With r2SCAN+rVV10, we obtain for the reaction C3H9OSi* + H2 → C3H10OSi + H* at a full inhibitor layer of (dimethylamino)trimethylsilane (bound by SiMe3(NMe2) + H* → SiC3H9* + C2H7N; 2.5 per nm²) on amorphous HfO2 surface bearing 6.7 OH groups per nm² (slab cell with a surface area of 1.19 nm²) (remark: one patch of a glass that a learned potential made) a r(H–Hf) for the bond formed, product structure of 1.92 Å.